Calculated properties

Task: estimate the r²SCAN with half a core hole result for an O atom (neighbours Ga at 1.86 Å (which has 4 O), Ga at 1.91 Å (4 O), Ga at 2.06 Å (5 O); 1.6 Å from the defect) at an O vacancy (charge +2; the missing O was bonded to 2 Ga and 1 Zn; nearest metals Ga at 2.0 Å, Ga at 2.1 Å, Zn at 2.5 Å, Ga at 3.6 Å and Zn at 3.7 Å) in gallium zinc oxide (amorphous, 5 Ga per 1 Zn) (1 eV smearing, energy calibration from the experimental ZnO peak position) (remark: such values missed their lab check; a learned potential made the glass).
Answer: rising-edge energy at 0.25 Mb in the O K-edge absorption spectrum 532.57 eV, center of gravity of the O K-edge absorption from 528 to 548 eV 538.92 eV, position of the 1st of 4 absorption peaks at the O K edge 534.8 eV, hν at the 2nd of 4 O K-edge absorption maxima 538.8 eV, O K-edge photoabsorption peak location (no. 3 of 4) 540.4 eV and O K-edge XAS peak position (4th of 4 peaks) 545.5 eV